Calculated properties

Crystal & Symmetry & System & Functional & Remark & Surface energy σ [J/m^2] \\
\hline
SnAg4 (101) surface & I4/m & 10.6 Å thick & rev-vdW-DF2 & doubtful: it includes the strain energy of another functional's geometry & 1.0 \\
Pb5Ba3 (110) surface & Cmcm & 14.0 Å thick & SG4 & doubtful: it includes the strain energy of another functional's geometry & 0.5 \\
Al2ZnNiIr2Zr3 (010) surface & Amm2 & 18.3 Å thick & BEEF-vdW & doubtful: it includes the strain energy of another functional's geometry & 2.2 \\
Rb & I4/mmm & (001) surface, 5.3 Å film & DFT-r2SCAN & - & 0.1 \\
Cu2NiSr (11-20) surface & R3m & 10.3 Å thick & DFT-HSE06 & doubtful: it includes the strain energy of another functional's geometry & 1.0 \\
ordered Mg0.5Zn0.5Hf2 (101) surface & P4/mmm & 12.2 Å thick & MACE-MPA-0 (machine-learned potential) & - & 1.7 \\
Au3Cu & P63/mmc & (10-10) surface, 9.7 Å film & DFT-r2SCAN & - & 1.0 \\
CuNi3 (110) surface & P4/mmm & 5.2 Å thick & MEAM (force field) & - & 1.8 \\
PdSn & P63/mmc & (11-20) surface, 4.1 Å film & SevenNet-l3i5 (machine-learned potential) & - & 0.7 \\
TaMg2N3 (100) surface & Cmc21 & 15.2 Å thick & DFT-PBEsol & - & 1.3 \\
Al3Ru4Mo (100) surface & I4/mmm & 6.4 Å thick & DFT-PBEsol & - & 2.7 \\
CoRuZrSc (110) surface & F-43m & 4.5 Å thick & r²SCAN+rVV10 & - & 2.2 \\
ZrSc4 (110) surface & I4/m & 15.2 Å thick & N12 & doubtful: it includes the strain energy of another functional's geometry & 1.5 \\
In2Ga2P3As & Cm & (010) surface, 10.1 Å film & SCAN+rVV10 & doubtful: it includes the strain energy of another functional's geometry & 0.7 \\
ordered SnSi1.5Ge1.5C (100) surface & I-4m2 & 7.5 Å thick & DFT-HSE06 & doubtful: it includes the strain energy of another functional's geometry & 1.1 \\
CoPtNiAl & R3m & (11-20) surface, 8.1 Å film & DFT (LDA) & doubtful: it includes the strain energy of another functional's geometry & 2.0 \\
SnCa4P (101) surface & P4/mmm & 8.2 Å thick & HISS+SOC & doubtful: it includes the strain energy of another functional's geometry & 0.5 \\
ZnNiRhTa (100) surface & I-4m2 & 7.7 Å thick & WC & - & 2.7 \\
Pt2YMg4 (001) surface & P42/mnm & 4.4 Å thick & DFT-HSE06 & doubtful: it includes the strain energy of another functional's geometry & 1.1 \\
NiY2F8 (110) surface & C2/m & 5.5 Å thick & DFT (LDA) & doubtful: it includes the strain energy of another functional's geometry & 1.3 \\
ZrHf2N (100) surface & Cmmm & 7.2 Å thick & SevenNet-l3i5 (machine-learned potential) & - & 0.8 \\
MgAu2Ga & P63/mmc & (10-10) surface, 3.8 Å film & r²SCAN+SOC & doubtful: it includes the strain energy of another functional's geometry & 1.3 \\
CdBeO2 (110) surface & I-42d & 4.9 Å thick & optB86b-vdW & doubtful: it includes the strain energy of another functional's geometry & 1.2 \\
Cd2MgTe3 (110) surface & Cmc21 & 13.5 Å thick & DFT-PBEsol & - & 0.3 \\
BiZnSrSb (100) surface & I4/mmm & 4.5 Å thick & PET-OMat-S (machine-learned potential) & - & 0.4 \\
Co5Fe (10-10) surface & P-62m & 7.4 Å thick & DFT-r2SCAN & doubtful: it includes the strain energy of another functional's geometry & 2.4 \\
In2PdPtBa (100) surface & P4/nmm & 7.1 Å thick & PET-MAD-S 1.6 (machine-learned potential) & doubtful: the cells may differ in a second way, such as a distortion that only some of them made, so their differences needn't come from the stated change & 0.8 \\
Fe2CsSe3 (110) surface & Cmcm & 22.1 Å thick & DFT-r2SCAN & doubtful: it includes the strain energy of another functional's geometry & 0.1 \\
Ni3CoFe2 (100) surface & Cmmm & 3.5 Å thick & MEAM (force field) & - & 2.1 \\
RhLaMgGe2 (100) surface & I-4m2 & 12.5 Å thick & PET-OMat-S (machine-learned potential) & - & 1.1 \\
VTiGe (001) surface & P4/nmm & 14.0 Å thick & MACE-MPA-0 (machine-learned potential) & - & 1.7 \\
Hf2MgS4 (001) surface & C2/m & 5.5 Å thick & mBEEF & doubtful: it includes the strain energy of another functional's geometry & 1.5 \\